Relaxed structures from a DFT study of these cases:
- an O vacancy with added F near the interface of amorphous SiO2 on β-Ga2O3(-201)
- an O vacancy near the interface of amorphous SiO2 on β-Ga2O3(-201)

They can include metastable forms and reference structures, such as a clean host or a free molecule. Learned potentials proposed many of the starting structures, and made any amorphous part.

A periodic cell (FGa60O156Si33, charge -1), relaxed in HSE06:
250
Lattice="10.5862 0 0 0.3246 10.5813 0 0 0 27.0751" pbc="T T T"
Ga 4.1 6.833 0.318
Ga 7.984 0.596 0.357
Ga 10.249 2.901 0.656
Ga 1.755 4.762 0.685
O 9.768 1.118 0.807
O 3.507 5.159 0.819
O 5.817 7.175 0.917
O 8.033 9.397 0.866
O 8.978 6.562 1.036
O 1.421 3.023 1.086
O 2.06 0.32 1.188
O 10.764 8.904 1.228
Ga 6.372 8.839 1.343
O 6.918 1.646 1.369
O 3.022 7.998 1.369
O 4.105 2.371 1.456
O 9.043 3.885 1.542
O 6.281 4.478 1.459
O 5.119 10.103 1.509
O 0.819 5.994 1.645
Ga 4.553 4.073 2.212
Ga 9.033 8.455 2.231
Ga 0.146 0.068 2.252
Ga 5.306 1.207 2.323
Ga 7.427 3.228 2.286
Ga 6.569 6.098 2.346
Ga 2.467 2.085 2.38
Ga 1.47 7.539 2.432
Ga 3.517 9.597 2.417
Ga 9.676 5.471 2.538
O 7.205 8.002 2.964
O 9.519 10.047 3.217
O 0.783 1.514 3.263
O 1.703 9.305 3.312
O 3.457 0.729 3.433
O 5.764 2.856 3.43
O 2.971 3.666 3.372
O 7.95 5.331 3.442
O 5.06 5.67 3.381
O 10.06 7.309 3.373
O 6.373 0.074 3.586
O 8.542 2.248 3.58
O 0.153 4.348 3.655
O 4.546 8.515 3.655
O 2.326 6.509 3.759
Ga 8.034 0.591 4.144
Ga 10.225 2.665 4.163
Ga 1.841 4.8 4.22
Ga 4.038 6.862 4.275
Ga 6.193 9.041 4.256
Ga 9.937 7.363 5.249
Ga 1.54 9.416 5.221
Ga 3.376 0.92 5.285
Ga 5.585 3.044 5.256
Ga 7.803 5.204 5.314
O 9.523 5.669 5.743
O 5.072 1.351 5.778
O 7.29 3.509 5.759
O 1.042 7.758 5.815
O 3.221 9.81 5.815
O 0.053 0.015 6.004
O 7.891 0.677 5.996
O 10.131 2.78 6.002
O 6.595 6.378 6.045
O 8.717 8.499 5.999
O 2.258 2.122 6.099
O 4.448 4.22 6.097
O 1.7 4.898 6.075
O 3.851 7.002 6.109
O 6.01 9.127 6.071
Ga 10.543 4.571 7.002
Ga 9.37 10.056 7.04
Ga 6.053 0.312 7.059
Ga 0.659 1.56 7.085
Ga 8.279 2.462 7.051
Ga 2.9 3.641 7.138
Ga 5.072 5.748 7.127
Ga 2.084 6.667 7.079
Ga 7.206 7.886 7.127
Ga 4.215 8.777 7.122
O 8.926 4.127 7.802
O 6.647 1.851 7.958
O 9.465 1.226 8.056
O 1.076 3.319 8.149
O 3.264 5.401 8.117
O 0.533 6.096 8.081
O 5.425 7.526 8.096
O 2.651 8.207 8.095
O 7.582 9.656 8.07
O 4.817 10.339 8.088
O 10.379 8.94 8.241
O 1.677 0.487 8.319
O 8.224 6.777 8.331
O 3.92 2.607 8.408
O 6.107 4.687 8.359
Ga 9.916 7.259 8.814
Ga 1.47 9.399 8.846
Ga 7.819 5.041 8.945
Ga 3.356 0.939 8.956
Ga 5.64 3.011 8.988
F 8.051 2.93 9.58
Ga 7.403 9.796 9.942
Ga 9.189 1.456 9.966
Ga 0.906 3.405 10.033
Ga 3.099 5.498 9.969
Ga 5.248 7.64 9.96
O 6.961 8.075 10.409
O 9.105 10.297 10.382
O 4.784 5.946 10.485
O 0.314 1.774 10.579
O 2.583 3.865 10.615
O 9.799 7.293 10.677
O 4.153 8.886 10.681
O 1.268 9.41 10.682
O 5.969 0.339 10.848
O 3.119 1.13 10.777
O 7.65 5.186 10.837
O 1.993 6.733 10.776
O 5.566 3.191 10.866
O 10.299 4.529 10.973
Ga 7.953 7.008 11.608
Ga 10.163 9.206 11.585
O 8.267 2.149 11.677
Ga 0.438 6.161 11.689
Ga 2.641 8.36 11.723
Ga 5.734 4.9 11.802
Ga 1.431 0.703 11.891
Ga 6.414 1.781 12.046
Ga 3.55 2.765 11.972
Ga 4.631 10.42 11.95
Ga 8.725 4.059 12.093
O 8.605 8.638 12.44
O 6.331 6.467 12.635
O 10.352 0.145 12.674
O 2.895 9.996 12.66
O 4.739 1.546 12.803
O 4.176 4.389 12.834
O 0.672 7.855 12.83
O 1.922 2.295 12.91
O 1.372 5.145 13.026
O 8.953 5.94 12.982
O 3.6 7.277 13.004
Ga 9.097 1.338 13.178
O 5.664 9.337 13.172
O 6.952 3.754 13.255
O 9.695 3.074 13.5
Ga 3.058 5.657 13.513
O 7.448 0.653 13.616
Ga 7.441 9.454 13.574
Ga 5.329 7.615 13.697
Ga 0.852 3.513 13.759
Si 8.418 6.58 14.444
Si 0.558 7.886 14.456
O 7.372 7.826 14.551
Si 6.995 3.915 14.89
O 0.884 9.377 14.967
O 1.654 6.856 15.057
O 9.774 7.258 15.057
O 7.826 5.28 15.239
O 4.817 7.277 15.409
O 0.811 4.168 15.48
O 9.318 0.464 15.631
O 7.656 2.592 15.583
O 5.515 4.018 15.571
O 3.163 5.185 15.7
Si 1.53 5.502 15.956
Si 0.527 10.455 16.101
O 1.204 1.14 16.309
Si 8.113 1.286 16.395
Si 4.186 4.13 16.449
O 3.271 2.806 16.471
Si 4.861 8.059 16.765
O 6.885 0.352 16.899
O 3.921 9.405 16.855
O 6.388 8.497 17.157
Si 2.145 2.019 17.316
O 0.946 5.954 17.372
O 0.519 9.583 17.45
O 8.896 1.727 17.733
O 4.484 4.601 17.979
O 4.266 7.175 18.01
Si 6.764 9.807 18.005
O 8.086 4.161 18.197
O 3.035 1.074 18.254
O 1.298 2.952 18.341
Si 3.826 10.131 18.307
O 9.148 6.436 18.719
Si 4.876 5.941 18.83
O 6.479 6.152 18.842
Si 10.769 6.287 18.752
O 5.381 10.151 18.837
Si 8.44 2.745 18.873
Si 1.009 9.222 18.942
O 8.003 9.539 19.024
Si 7.903 5.481 19.115
O 2.596 9.454 19.149
O 0.758 7.674 19.293
O 7.072 2.222 19.576
Si 0.619 3.465 19.726
O 0.55 5.076 19.739
O 10.566 10.106 19.845
O 9.711 2.86 19.86
O 4.307 5.931 20.345
Si 9.016 9.81 20.264
O 7.905 4.986 20.654
O 8.12 0.469 21.105
Si 6.955 1.567 21.061
O 1.399 3.079 21.062
O 5.51 0.888 21.293
O 9.108 8.566 21.298
O 3.334 10.291 21.71
Si 4.4 5.601 21.942
Si 7.306 4.361 22.026
O 3.549 2.307 22.145
O 7.334 2.744 22.095
Si 4.145 0.828 22.157
O 5.741 4.729 22.16
Si 2.346 3.346 22.333
O 3.042 4.802 22.341
O 0.895 8.801 22.522
Si 9.835 8.664 22.75
Si 2.175 9.79 22.797
O 4.526 6.879 22.925
O 8.27 4.928 23.177
O 1.203 0.602 23.257
O 9.287 10.011 23.476
O 9.332 7.35 23.551
O 4.546 0.534 23.691
O 1.487 3.1 23.708
O 3.072 9.2 23.996
Si 8.283 6.235 24.13
O 6.749 6.664 24.241
Si 0.937 1.72 24.37
Si 5.236 7.193 24.382
O 5.537 8.779 24.616
Si 4.407 9.9 24.629
O 9.946 1.599 24.708
Si 9.01 0.248 24.87
O 7.693 0.732 25.628
O 8.73 5.819 25.601
O 4.307 6.697 25.584
O 1.692 1.41 25.775
O 9.936 9.698 25.876
O 4.086 10.46 26.108
O 0.239 7.232 26.278
O 1.807 9.369 26.287
Si 2.262 0.155 26.647
O 10.71 4.635 26.692
Si 0.378 8.78 26.666
Si 9.806 6.046 26.768

A periodic cell (FGa60O156Si33, charge +3), relaxed in HSE06:
250
Lattice="10.5862 0 0 0.3246 10.5813 0 0 0 27.0751" pbc="T T T"
Ga 8.036 0.565 0.335
Ga 4.146 6.808 0.252
Ga 10.293 2.882 0.583
Ga 1.78 4.754 0.641
O 9.804 1.108 0.844
O 3.531 5.157 0.832
O 5.859 7.15 0.902
O 8.087 9.376 0.897
O 9.006 6.525 1.037
O 1.44 3.032 1.119
O 2.1 0.316 1.221
Ga 6.419 8.812 1.285
O 10.814 8.861 1.261
O 6.322 4.432 1.442
O 3.113 7.969 1.399
O 7 1.568 1.452
O 4.144 2.354 1.48
O 9.116 3.823 1.581
O 5.191 10.079 1.573
O 0.88 5.941 1.709
Ga 0.193 0.076 2.227
Ga 4.573 4.073 2.161
Ga 9.075 8.432 2.238
Ga 5.348 1.198 2.329
Ga 7.477 3.201 2.257
Ga 6.618 6.07 2.284
Ga 2.494 2.084 2.381
Ga 1.525 7.537 2.368
Ga 3.557 9.594 2.395
Ga 9.725 5.441 2.492
O 7.217 8.008 2.99
O 9.578 10.028 3.243
O 0.815 1.505 3.308
O 1.765 9.289 3.321
O 5.817 2.84 3.449
O 3.001 3.67 3.39
O 7.98 5.315 3.418
O 5.117 5.644 3.352
O 10.045 7.271 3.41
O 3.506 0.73 3.469
O 6.363 0.12 3.743
O 8.543 2.282 3.682
O 10.708 4.392 3.764
O 2.322 6.548 3.794
O 4.535 8.551 3.768
Ga 8.082 0.582 4.075
Ga 10.254 2.676 4.146
Ga 1.849 4.821 4.164
Ga 4.067 6.832 4.173
Ga 6.216 9.034 4.251
Ga 5.652 3.05 5.231
Ga 7.802 5.196 5.234
Ga 9.955 7.308 5.248
Ga 1.629 9.368 5.179
Ga 3.434 0.933 5.284
O 5.092 1.41 5.947
O 7.325 3.542 5.878
O 9.455 5.661 5.906
O 1.038 7.76 5.863
O 3.263 9.85 5.934
O 0.162 0.014 5.971
O 7.995 0.644 6.016
O 2.284 2.148 6.047
O 4.497 4.224 6.045
O 6.605 6.382 5.999
O 3.877 6.937 6.048
O 10.124 2.813 6.062
O 1.681 4.897 6.075
O 8.761 8.49 6.059
O 6.04 9.213 6.175
Ga 6.329 0.406 6.914
Ga 4.221 8.576 6.947
Ga 0.727 1.551 7.005
Ga 2.945 3.687 7.005
Ga 10.528 4.547 7.036
Ga 9.567 10.014 6.965
Ga 8.379 2.484 7.078
Ga 5.095 5.714 7.078
Ga 2.06 6.626 7.075
Ga 7.244 7.819 7.07
O 9.518 1.184 8.049
O 5.472 7.53 8.049
O 6.832 1.871 8.101
O 3.285 5.408 8.076
O 2.697 8.17 8.065
F 7.634 9.656 8.107
O 1.153 3.252 8.187
O 9.039 3.933 8.23
O 0.541 6.029 8.16
O 10.489 8.947 8.238
O 1.714 0.583 8.346
O 6.133 4.672 8.322
O 8.28 6.792 8.303
O 3.887 2.661 8.365
O 4.922 0.298 8.628
O 4.324 10.096 8.682
Ga 9.97 7.29 8.843
Ga 1.603 9.434 8.838
Ga 7.803 5.119 8.925
Ga 5.606 2.995 8.956
Ga 2.546 1.904 9.373
Ga 9.355 1.327 9.908
Ga 3.048 5.463 9.929
Ga 5.276 7.581 9.909
Ga 0.649 3.635 9.99
O 6.998 7.987 10.333
O 9.228 10.204 10.309
O 4.749 5.913 10.417
O 0.436 1.865 10.493
O 2.457 3.789 10.48
O 4.262 8.898 10.642
O 9.807 7.359 10.703
O 1.379 9.398 10.675
Ga 7.545 9.677 10.706
O 5.622 3.197 10.818
O 7.604 5.171 10.799
O 1.996 6.729 10.765
O 5.97 0.34 10.981
O 3.053 1.272 10.995
O 10.198 4.695 10.986
O 8.327 2.242 11.291
Ga 7.913 6.966 11.633
Ga 10.266 9.152 11.572
Ga 2.729 8.348 11.673
Ga 5.658 4.909 11.761
Ga 0.459 6.227 11.759
Ga 1.496 0.712 12.083
Ga 6.405 1.904 12.068
Ga 8.672 4.118 12.054
Ga 4.686 10.476 12.095
Ga 3.466 2.775 12.254
O 8.432 8.823 12.276
O 10.362 0.178 12.589
O 6.297 6.457 12.606
O 2.971 9.954 12.691
O 4.106 4.441 12.791
O 4.759 1.598 12.907
O 0.592 7.892 12.853
Ga 9.114 1.405 13.006
O 1.389 5.138 13.005
O 8.931 5.999 12.969
O 3.627 7.27 12.955
O 1.855 2.303 13.114
O 6.956 3.667 13.178
O 5.707 9.352 13.236
O 7.476 0.73 13.39
O 9.653 3.112 13.371
Ga 3.032 5.72 13.658
Ga 5.337 7.614 13.717
Ga 7.461 9.525 13.72
Ga 0.77 3.591 13.85
Si 8.43 6.558 14.484
O 7.428 7.842 14.515
Si 0.546 7.915 14.503
Si 6.955 3.855 14.863
O 0.844 9.419 14.941
O 1.674 6.875 15.019
O 9.788 7.218 15.089
O 7.781 5.237 15.163
O 4.817 7.233 15.39
O 7.622 2.54 15.521
O 5.451 3.983 15.46
O 0.666 4.289 15.51
O 9.254 0.427 15.594
O 3.114 5.165 15.631
Si 1.496 5.555 16.002
Si 0.472 10.465 16.129
O 1.132 1.159 16.315
Si 8.093 1.271 16.413
O 3.187 2.816 16.395
Si 4.153 4.098 16.412
Si 4.851 8.031 16.764
O 3.902 9.366 16.821
O 6.863 0.323 16.863
O 6.384 8.48 17.104
Si 2.119 2.013 17.318
O 0.985 6.053 17.403
O 0.484 9.542 17.431
O 8.903 1.734 17.706
O 4.475 4.581 17.913
O 4.249 7.134 17.979
Si 6.753 9.775 17.998
O 3.071 1.067 18.176
O 8.097 4.148 18.168
O 1.311 2.955 18.35
Si 3.812 10.111 18.276
O 9.143 6.428 18.697
Si 4.873 5.907 18.813
O 6.472 6.122 18.781
Si 10.76 6.309 18.798
O 5.363 10.103 18.807
Si 8.447 2.742 18.874
Si 0.977 9.233 18.953
O 7.996 9.524 19.003
Si 7.898 5.466 19.094
O 2.567 9.478 19.115
O 0.731 7.697 19.346
O 7.08 2.197 19.548
Si 0.625 3.461 19.747
O 0.556 5.072 19.732
O 10.532 10.14 19.819
O 9.719 2.848 19.851
O 4.304 5.887 20.317
Si 8.994 9.805 20.265
O 7.888 4.969 20.626
Si 6.931 1.561 21.044
O 8.076 0.444 21.111
O 1.402 3.076 21.079
O 5.473 0.903 21.251
O 9.12 8.56 21.291
O 3.321 10.297 21.723
Si 4.395 5.595 21.931
Si 7.296 4.352 22.009
O 7.32 2.737 22.072
Si 4.142 0.83 22.161
O 3.54 2.305 22.2
O 5.739 4.734 22.159
O 3.036 4.811 22.348
Si 2.345 3.353 22.356
O 0.909 8.796 22.521
Si 9.853 8.652 22.739
Si 2.179 9.789 22.812
O 4.528 6.893 22.897
O 8.278 4.921 23.147
O 1.192 0.588 23.302
O 9.314 9.996 23.49
O 9.353 7.343 23.552
O 4.588 0.506 23.681
O 1.48 3.107 23.735
O 3.074 9.211 24.026
Si 8.286 6.229 24.087
O 6.759 6.668 24.22
Si 5.242 7.182 24.349
Si 0.935 1.727 24.384
Si 4.423 9.899 24.634
O 5.528 8.754 24.682
O 9.945 1.607 24.758
Si 9.024 0.242 24.865
O 4.318 6.634 25.549
O 7.7 0.708 25.64
O 8.723 5.806 25.577
O 1.669 1.417 25.822
O 9.954 9.712 25.921
O 4.108 10.48 26.125
O 0.262 7.216 26.304
O 1.842 9.352 26.347
Si 2.283 0.162 26.646
O 10.721 4.628 26.698
Si 9.797 6.035 26.719
Si 0.401 8.77 26.667

A periodic cell (FGa60O156Si33, charge +3, net moment 2 μB), relaxed in HSE06:
250
Lattice="10.5862 0 0 0.3246 10.5813 0 0 0 27.0751" pbc="T T T"
Ga 4.148 6.803 0.245
Ga 8.043 0.567 0.322
Ga 10.299 2.887 0.571
Ga 1.787 4.753 0.633
O 9.808 1.114 0.833
O 3.537 5.154 0.833
O 5.862 7.147 0.89
O 8.092 9.376 0.877
O 9.013 6.536 1.032
O 1.443 3.035 1.118
O 2.099 0.314 1.214
O 10.823 8.86 1.244
Ga 6.424 8.811 1.256
O 7.006 1.566 1.444
O 6.33 4.433 1.428
O 3.118 7.967 1.393
O 4.147 2.352 1.47
O 9.119 3.837 1.561
O 5.197 10.075 1.567
O 0.881 5.946 1.688
Ga 0.204 0.077 2.208
Ga 7.486 3.205 2.24
Ga 4.583 4.069 2.152
Ga 9.086 8.421 2.209
Ga 5.352 1.197 2.317
Ga 6.628 6.07 2.27
Ga 2.498 2.085 2.375
Ga 1.526 7.535 2.36
Ga 3.561 9.591 2.388
Ga 9.733 5.442 2.488
O 7.228 8.005 2.967
O 9.588 10.023 3.213
O 0.82 1.502 3.305
O 5.133 5.636 3.347
O 1.768 9.285 3.311
O 5.821 2.844 3.434
O 3.012 3.663 3.393
O 7.988 5.323 3.414
O 10.059 7.271 3.398
O 3.508 0.727 3.456
O 6.372 0.126 3.732
O 8.554 2.292 3.655
O 0.134 4.391 3.754
O 2.328 6.538 3.778
O 4.543 8.544 3.76
Ga 8.098 0.587 4.028
Ga 10.261 2.677 4.143
Ga 1.859 4.814 4.171
Ga 4.072 6.823 4.151
Ga 6.231 9.031 4.218
Ga 5.64 3.066 5.213
Ga 7.798 5.203 5.231
Ga 9.961 7.302 5.237
Ga 1.616 9.367 5.168
Ga 3.419 0.938 5.27
O 5.079 1.418 5.919
O 7.319 3.545 5.863
O 9.455 5.659 5.898
O 1.045 7.753 5.854
O 3.259 9.845 5.904
O 0.159 0.009 5.971
O 8.033 0.66 5.961
O 2.273 2.143 6.05
O 6.6 6.383 6.012
O 3.879 6.916 6.028
O 8.766 8.483 6.035
O 10.12 2.815 6.056
O 4.487 4.216 6.057
O 1.684 4.899 6.076
O 6.05 9.229 6.141
Ga 6.372 0.429 6.791
Ga 4.216 8.556 6.877
Ga 0.714 1.547 7.011
Ga 2.938 3.673 7.025
Ga 10.529 4.549 7.031
Ga 9.563 10.005 6.967
Ga 8.378 2.497 7.071
Ga 5.088 5.71 7.085
Ga 2.056 6.627 7.082
Ga 7.248 7.83 7.067
O 9.495 1.19 8.044
O 5.46 7.592 8.046
O 2.72 8.193 8.05
F 7.702 9.675 8.026
O 6.8 1.855 8.05
O 3.284 5.412 8.077
O 1.138 3.271 8.173
O 9.025 3.942 8.224
O 0.536 6.037 8.161
O 10.497 8.94 8.235
O 6.124 4.666 8.32
O 8.273 6.799 8.305
O 1.663 0.594 8.375
O 3.874 2.619 8.383
O 4.337 10.3 8.501
O 5.142 0.01 8.741
Ga 5.593 2.985 8.949
Ga 7.79 5.127 8.927
Ga 9.963 7.294 8.853
Ga 1.605 9.432 8.852
Ga 2.501 1.915 9.404
Ga 9.358 1.327 9.911
Ga 3.045 5.474 9.937
Ga 5.246 7.644 9.925
Ga 0.628 3.663 9.977
O 6.988 8.014 10.335
O 9.222 10.205 10.311
O 4.748 5.943 10.396
O 0.429 1.895 10.483
O 2.437 3.8 10.465
O 9.796 7.367 10.71
O 4.246 8.909 10.734
O 1.378 9.391 10.688
O 5.621 3.199 10.813
O 7.589 5.179 10.799
O 1.989 6.731 10.777
Ga 7.545 9.691 10.76
O 5.98 0.355 11.048
O 3.035 1.273 11.018
O 10.181 4.713 10.985
O 8.326 2.246 11.294
Ga 7.897 6.975 11.636
Ga 10.267 9.155 11.577
Ga 5.641 4.925 11.736
Ga 2.731 8.35 11.71
Ga 0.452 6.232 11.768
Ga 1.5 0.709 12.132
Ga 6.387 1.917 12.107
Ga 8.661 4.122 12.054
Ga 4.677 10.448 12.119
Ga 3.459 2.764 12.28
O 8.43 8.829 12.298
O 10.355 0.188 12.587
O 6.284 6.459 12.606
O 2.953 9.957 12.746
O 4.095 4.442 12.773
O 4.741 1.592 12.935
O 0.583 7.89 12.864
Ga 9.104 1.414 13
O 1.376 5.139 13.017
O 8.916 6 12.97
O 3.615 7.261 12.992
O 1.844 2.311 13.138
O 6.949 3.652 13.186
O 5.701 9.354 13.286
O 7.478 0.733 13.421
O 9.641 3.119 13.375
Ga 3.024 5.706 13.669
Ga 5.33 7.608 13.734
Ga 7.457 9.528 13.752
Ga 0.752 3.597 13.865
Si 8.423 6.552 14.489
O 7.423 7.834 14.527
Si 0.538 7.91 14.514
Si 6.949 3.848 14.87
O 0.831 9.416 14.947
O 1.666 6.875 15.038
O 9.782 7.206 15.097
O 7.775 5.229 15.166
O 4.824 7.214 15.41
O 7.618 2.54 15.539
O 5.442 3.976 15.46
O 0.652 4.291 15.525
O 9.246 0.417 15.613
O 3.104 5.156 15.634
Si 1.489 5.554 16.014
Si 0.465 10.457 16.141
O 1.125 1.153 16.327
Si 8.089 1.267 16.426
O 3.183 2.809 16.401
Si 4.147 4.092 16.416
Si 4.852 8.024 16.776
O 3.902 9.358 16.83
O 6.855 0.323 16.874
O 6.385 8.476 17.114
Si 2.115 2.006 17.325
O 0.99 6.048 17.421
O 0.486 9.529 17.44
O 8.903 1.728 17.718
O 4.472 4.577 17.915
O 4.249 7.132 17.995
Si 6.749 9.772 18.007
O 3.067 1.061 18.183
O 8.112 4.148 18.174
Si 3.811 10.106 18.284
O 1.312 2.954 18.356
O 9.145 6.431 18.71
Si 4.875 5.9 18.817
O 6.473 6.112 18.782
Si 10.761 6.306 18.813
O 5.361 10.099 18.817
Si 8.453 2.741 18.882
Si 0.979 9.228 18.963
O 7.996 9.521 19.008
Si 7.902 5.464 19.1
O 2.567 9.473 19.125
O 0.733 7.693 19.364
O 7.082 2.204 19.555
O 0.552 5.068 19.747
Si 0.628 3.457 19.754
O 10.533 10.138 19.824
O 9.723 2.841 19.863
O 4.309 5.875 20.323
Si 8.994 9.803 20.267
O 7.886 4.966 20.632
Si 6.932 1.562 21.047
O 8.075 0.441 21.114
O 1.412 3.071 21.083
O 5.472 0.909 21.246
O 9.121 8.556 21.291
O 3.322 10.301 21.722
Si 4.399 5.592 21.936
Si 7.298 4.348 22.015
O 7.323 2.733 22.08
Si 4.146 0.829 22.161
O 3.545 2.305 22.218
O 5.741 4.731 22.172
Si 2.349 3.354 22.362
O 3.039 4.811 22.356
O 0.913 8.795 22.521
Si 9.857 8.649 22.737
Si 2.182 9.788 22.811
O 4.534 6.895 22.896
O 8.282 4.918 23.151
O 1.196 0.586 23.307
O 9.316 9.994 23.483
O 9.358 7.341 23.553
O 4.604 0.492 23.675
O 1.478 3.11 23.737
O 3.081 9.209 24.021
Si 8.29 6.228 24.088
O 6.764 6.67 24.219
Si 0.933 1.73 24.382
Si 5.245 7.177 24.35
Si 4.429 9.897 24.633
O 9.941 1.612 24.748
O 5.526 8.746 24.704
Si 9.025 0.244 24.855
O 4.317 6.617 25.543
O 7.7 0.706 25.629
O 8.725 5.806 25.579
O 1.661 1.422 25.823
O 9.963 9.719 25.912
O 4.109 10.493 26.117
O 0.267 7.218 26.288
O 1.851 9.352 26.335
Si 2.283 0.166 26.638
O 0.144 4.628 26.685
Si 9.806 6.037 26.713
Si 0.408 8.771 26.651
